Simulation summary

Q: What does r2SCAN meta-GGA give for Rb2NaBiF6 (space group C2/m)?
A: The computed Eg^dir is 5.58 eV.

Q: What does r2SCAN+U give for the Mg4VO5 (11-20) surface (space group R-3m)?
A: The specific surface energy is 2.39 J/m².